Simulation summary

Q: What does LDA+SOC give for BaCuAlSi2 (I-4m2)?
A: The theoretical electronic band gap is 0.00 eV.

Q: What does PBEsol give for PdRb2S2 (Immm)?
A: The Debye temperature from elastic wave velocities is 225.6 K.

Task: estimate the PBEsol result for Lu2MgGeO6 (R3) (remark: doubtful: two programs disagree under PBEsol).
Answer: hole effective mass mh* harmonically averaged over directions 2.228 m_0

Q: What does HSE06 give for MoSi2-type PdTi2 (I4/mmm)?
A: The theoretical electronic band gap is 0.00 eV.

Task: estimate the r2SCAN result for In2RhY (Cmcm) (+1.6% isotropic strain within the (100) plane).
Answer: a 4.288 Å, unit-cell edge length b 10.34 Å, c lattice constant 7.889 Å, crystal density 8.005 g/cc, avg. NN distance rNN 2.812 Å and distance from yttrium to the closest atom in its first coordination shell 2.960 Å

Q: What does PET-OMat-S (machine-learned potential) give for Sc5TiW2Zn4 (I4mm)?
A: The average volume per atom is 18.4 Å^3/atom.

Task: estimate the r2SCAN result for GaZnN2 (P-4m2) (remark: doubtful: the cell and its end members may not have kept one structure).
Answer: mixing energy relative to ZnN and GaN in the F-43m structure 13.85 meV per atom

Task: estimate the r2SCAN result for Ni2YB2 (C2/c).
Answer: density of states within about 0.2 eV of the Fermi energy 0.433 states/eV per atom

Task: estimate the r2SCAN result for Pb5SrSe6 (C2/m) (at a pressure of 1.5 GPa).
Answer: average volume per atom 29.0 Å^3/atom

Task: estimate the HSE06 result for AgNiCaSi2 (I-4m2).
Answer: theoretical electronic band gap 0.00 eV

Q: What does PBEsol give for CdZnO2 (P-4m2)?
A: The average volume per atom is 13.9 Å^3/atom.

Q: What does HISS give for MoScMgO4 (Imma)?
A: The average volume per atom is 11.5 Å^3/atom.